Calculated properties

Compound; Space group; Case; Method; Unit-cell parameter a [Å]; Lattice parameter b [Å]; Lattice constant c [Å]; Mass per unit volume [g cm⁻³]; Mean nearest-neighbor separation [Å]; min. Fe–1NN distance [Å]
CuFeLa₄O₈; Cmmm, No. 65; under biaxial strain of +1.6% in the (010) plane; PBEsol; 5.706; 12.37; 5.707; 6.622; 2.183; 1.897